Computed values

Compound; Space group; Case; Method; Binding energy of one added Zn atom [eV]; Voltage for one added Zn atom [V]; Volume that one added Zn atom takes up [Å³]; Change of the cell's net moment with one Zn atom added [μB]
hexagonal Zr5Al3C; P63/mcm; Zn_i center; r2SCAN; -1.24; -0.62; 16.1; 0.00